Calculated properties

Crystal; Space group; System; Method; Remark; Result; experiment
wolframite-type nickel molybdate (001); P2/c, #13; d_slab = 4.9 Å; HSE06; not the ground state; E_vac − E_CBM 4.6 eV; -
In5Se6Sn; Cm, #8; distant pair; r2SCAN; doubtful: the average over energy may be far from the value at the Fermi level itself, and can even change the other way; density of states N(E) averaged over approximately E_F ± 0.4 eV 0.144 states/eV per atom; -
YSi2; -; (110) film, about 8 Å thick, with Lu for the outermost Y; HISS+SOC; -; work function φ 4.0 eV; -
C6NH6Br3; P2_1/m, #11; V(C)^× (site 6 of 6), 32 atoms/cell; r2SCAN+D3(BJ); -; "mean outward NN displacement Δr around the defect -0.712 Å; maximum atomic displacement in the host lattice 0.929 Å"; -
sodium nickel oxide (100); Pmmn, #59; d_slab = 7.0 Å; r2SCAN+rVV10; -; "density of states N(E) averaged over approximately E_F ± 0.2 eV 0.302 states/eV per atom; spin polarization P close to the Fermi level -62.26 %; max. atomic spin moment m_s 1.516 μB"; -
BiSc5; Cmmm, #65; -; HISS; -; density of states N(E) averaged over approximately E_F ± 0.2 eV 1.079 states/eV per atom; -
P4SeTe3Y4; Cm, #8; -; PBEsol; -; "density of states N(E) averaged over approximately E_F ± 0.4 eV 0.260 states/eV per atom; mixing enthalpy with respect to P21/m YPSe and P21/m YPTe 21.05 meV per atom"; -
Ru5Rh2Al7; P2/m; Si substituting for Al (site 3 of 4), 1 in 14; PBEsol; -; ΔE_sub -0.4 eV; -
BeCN2; I-4m2; (100) surface, 8.9 Å film; WC; -; valence band maximum below the vacuum level 6.1 eV; -
CdZnS2; P-4m2; neutral S interstitial, 32-atom cell, from the pure elements; r2SCAN; -; formation energy E_f 1.7 eV; -
Ca2Zn3; Immm; (100) surface, 6.6 Å film; HSEsol; doubtful: it includes the strain energy of another functional's geometry; surface energy σ 0.9 J/m^2; -
O2Zr3; -; (10-11)-cut slab, with a thickness of about 12 Å; HSE03; -; theoretical energy band gap 0.0 eV; -
Al3Rh; P4_2/mnm, #136; Fe(Rh), site fraction 1/8; LAK; doubtful: it includes the strain energy of another functional's geometry; ΔE_sub 2.1 eV; -
Mg2NSc6 (111); Fm-3m, #225; d_slab = 20.9 Å; LDA; doubtful: it includes the strain energy of another functional's geometry; surface energy σ 1.4 J/m^2; -
monoclinic NiTi; -; -; PBEsol; doubtful: it relaxed to a cell whose proportions differ from the given one's by over 8%; E_f -0.4 eV per atom; NiTi (B2, Pm-3m): formation enthalpy = -67 kJ/mol
AsFeTe (010); P2_1/c, #14; d_slab = 9.1 Å; HSE06; -; theoretical direct band gap 1.355 eV; -